Simulation summary

1. slab of Si(111) whose top-layer atoms are each capped with one H, etch step (*Si)3Si(OH) + H2O(g) + NH3(g) → (*Si)2Si(OH)2 + *SiH + NH3(g) (H2O breaking the Si-Si back bond, with NH3 as the proton's relay), computational cell spanning 1.15 nm² in the surface plane: HSE06-D3(BJ)//r2SCAN+rVV10 (remark: its k-points omit Γ, so the gap may be too wide; the saddle covers only part of the step) calculated gap of the thin slab with its surface states (at the transition state) 1.83 eV
2. (2×1)-reconstructed Si0.5Ge0.5(100) surface with each dimer atom terminated by one hydrogen atom, etch step (*Ge)2(*SiH)Ge• + NF3(g) → (*Ge)2(*SiH)GeF + NF2(g) (the dangling bond taking F from NF3), computational cell spanning 1.22 nm² in the surface plane: HSE06-D3(BJ)//r2SCAN+rVV10 (remark: its k-points omit Γ, so the gap may be too wide; one random arrangement of the alloy) calculated gap of the thin slab with its surface states (before the step) 1.23 eV, highest occupied level of the slab (before the step, relative to vacuum) -5.16 eV, lowest unoccupied level of the slab (before the step, relative to vacuum) -3.93 eV, calculated gap of the thin slab with its surface states (at the transition state) 1.13 eV, calculated gap of the thin slab with its surface states (after the step, with any gaseous product gone) 2.04 eV, highest occupied level of the slab (after the step, with any gaseous product gone, relative to vacuum) -5.59 eV
3. slab of Ge(111) whose top-layer atoms are each capped with one H, etch step (*Ge)GeH2(OH) + HF(g) → *GeH + GeH2F(OH)(g) (HF breaking the last Ge-Ge back bond), computational cell spanning 1.25 nm² in the surface plane: HSE06-D3(BJ)//r2SCAN+rVV10 (remark: its k-points omit Γ, so the gap may be too wide) calculated gap of the thin slab with its surface states (before the step) 1.82 eV, highest occupied level of the slab (before the step, relative to vacuum) -5.07 eV, lowest unoccupied level of the slab (before the step, relative to vacuum) -3.25 eV, calculated gap of the thin slab with its surface states (at the transition state) 1.83 eV, calculated gap of the thin slab with its surface states (after the step, with any gaseous product gone) 1.82 eV, highest occupied level of the slab (after the step, with any gaseous product gone, relative to vacuum) -4.87 eV
4. β-Si3N4(0001) with 6.0 NH2 and 6.0 NH per nm², reaction Si-N-H* + Ti(NMe2)4 → Si-N-Ti(NMe2)3* + HNMe2 (next cycle's ligand exchange; following N-H* + SiCl4 → N-SiCl3* + HCl and then N-SiCl3* + NH3 → N-SiCl2(NH2)* + HCl and then N-SiCl2(NH2)* + NH3 → N-SiCl(NH2)2* + HCl and then N-SiCl(NH2)2* + NH3 → N-Si(NH2)3* + HCl; the grafted Si is bonded to one NH of the surface), 1.50 nm² cell: HSE06-D3(BJ)//r2SCAN+rVV10 calculated gap of the thin slab with its surface states (before the step) 4.11 eV, highest occupied level of the slab (before the step, relative to vacuum) -4.96 eV, lowest unoccupied level of the slab (before the step, relative to vacuum) -0.84 eV, calculated gap of the thin slab with its surface states (at the transition state) 3.82 eV, calculated gap of the thin slab with its surface states (after the step, with any gaseous product gone) 4.13 eV, highest occupied level of the slab (after the step, with any gaseous product gone, relative to vacuum) -5.02 eV
5. hydroxylated α-Al2O3(0001) surface bearing 5.1 terminal OH and 5.1 bridging OH per nm², reaction O-H* + InMe3 → O-InMe2* + CH4 (first ligand exchange), calculated in a cell of 1.37 square nanometers: HSE06-D3(BJ)//r2SCAN+rVV10 calculated gap of the thin slab with its surface states (before the step) 6.73 eV, highest occupied level of the slab (before the step, relative to vacuum) -8.36 eV, lowest unoccupied level of the slab (before the step, relative to vacuum) -1.63 eV, calculated gap of the thin slab with its surface states (at the transition state) 5.02 eV, calculated gap of the thin slab with its surface states (after the step, with any gaseous product gone) 5.71 eV, highest occupied level of the slab (after the step, with any gaseous product gone, relative to vacuum) -7.10 eV
6. amorphous Si2N2O with 1.7 NH2, 3.4 OH and 3.4 NH per nm², etch step (*NH)(*O)SiF2 + HF(g) + HF(g) → (*NH)SiF3 + *OH + HF(g) (HF breaking the Si-O back bond, with a second HF as the proton's relay; once the site has reacted with 1 HF), at the Si that starts bonded to F at 1.58, F at 1.60, O at 1.62 and N at 1.68 Å, whose 1.62 Å bond breaks, 1.18 nm² cell: HSE06-D3(BJ)//r2SCAN+rVV10 (remark: its edge-sharing tetrahedra may be unusually reactive; one patch of a glass that a learned potential made; one site of one small amorphous model; the surface is metastable, as it has a lower form) calculated gap of the thin slab with its surface states (after the step, with any gaseous product gone) 5.29 eV, highest occupied level of the slab (after the step, with any gaseous product gone, relative to vacuum) -6.89 eV, lowest unoccupied level of the slab (after the step, with any gaseous product gone, relative to vacuum) -1.61 eV
7. AlN(0001) bearing 0.75 F per topmost Al, etch step *AlF + *N + HF(g) + HF(g) → *AlF-F + *N-H + HF(g) (HF splitting its H-F bond over AlF and N, with a second HF as the proton's relay), site with four N–Al bonds (1.91, 1.93, 1.94, 1.95 Å) on one N in the starting structure, 1.00 nm² per cell: r2SCAN+rVV10 (remark: one edge is a state of the slab's back; the polar slab has an unscreened field) calculated gap of the thin slab with its surface states (before the step) 3.47 eV
8. OH-functionalized amorphous SiO2 (4.1 groups/nm²), reaction (O)2Si(OEt)2* + H2O → (O)2Si(OH)(OEt)* + EtOH (co-reactant's ligand exchange; following O-H* + Si(OEt)4 → O-Si(OEt)3* + EtOH and then O-H* + O-Si(OEt)3* → (O)2Si(OEt)2* + EtOH; the grafted Si is bonded to two O of the surface), calculated in a cell of 1.45 square nanometers: HSE06-D3(BJ)//r2SCAN+rVV10 (remark: one patch of a glass that a learned potential made) calculated gap of the thin slab with its surface states (before the step) 7.04 eV, highest occupied level of the slab (before the step, relative to vacuum) -8.38 eV, lowest unoccupied level of the slab (before the step, relative to vacuum) -1.34 eV, calculated gap of the thin slab with its surface states (after the step, with any gaseous product gone) 6.63 eV, highest occupied level of the slab (after the step, with any gaseous product gone, relative to vacuum) -8.42 eV, lowest unoccupied level of the slab (after the step, with any gaseous product gone, relative to vacuum) -1.79 eV